Simulation summary

InAl3P4 (P-43m), Ga on In's site, an ordered alloy | DD-RSH-CAM | nearest-neighbour Ga–P distance, charge state 0 2.39 Å | off-center displacement of Ga (charge state 0) 0.00 Å